Calculated properties

Ca$_{2}$AuO$_{2}$I (space group R-3m, rhombohedral), (10-10) plane strained biaxially by +1.5%; TASK; median energy of the optical transitions 8.439 eV